- B2 ScRu [Pm$\bar{3}$m]: PET-OMAD-S (machine-learned potential) bulk modulus 141 GPa
- rock salt titanium carbide: DFT (LDA) density of states within about 0.4 eV of the Fermi level 0.158 states/eV per atom